r²SCAN+rVV10 predicts that trigonal NaPbLaCl6 [#163] has a formation energy of -2.15 eV per atom. r2SCAN predicts that orthorhombic Ag5Au2Al [#55] has a formation energy of -0.10 eV per atom.